1. Ni2ZnGa (P4/mmm), (110) surface, 4.0 Å film: PBEsol density of states within about 0.2 eV of the Fermi energy 0.685 states/eV per atom
2. L12 TiZn3 (Pm-3m), (111) surface, 13.4 Å film: PBEsol average nearest-neighbor distance 2.658 angstrom, film thickness t from the outermost nuclear positions 11.10 angstrom, shortest interatomic distance d$_{min}$ 2.611 angstrom
3. monoclinic GeSiO$_4$ (P2$_1$/c), (010) facet, 8.6 Å slab: rigid-ion Morse (force field) specific surface energy 1.89 J/m^2
4. trigonal Ti$_4$Al$_2$BC (P-3m1), $\mathrm{N_{C}}$, 1 out of 4: PBEsol substitution energy E$_{sub}$ -2.36 eV